First-principles data

- a-SiO₂ with 4.1 surface OH sites per nm², band of the antisymmetric deformation of CH3 bonded to N (3 modes per cell) at the reacting site before the step O-H* + (O)2Hf(C5H5)(NMe2)* → (O)3Hf(C5H5)* + HNMe2 (earlier: HfCp(NMe2)3 binds at O-H and loses NMe2 as HNMe2, then the grafted group loses NMe2 as HNMe2 to another O-H), lateral cell size 1.5 nm²: r2SCAN+rVV10 (remark: not checked against measurements; one small patch, and a learned potential made the glass) infrared band strength per cell for out-of-plane polarisation 13 km/mol